HfHgNi4 (F-43m, no. 216) | r²SCAN | enthalpy of formation -0.3 eV atom⁻¹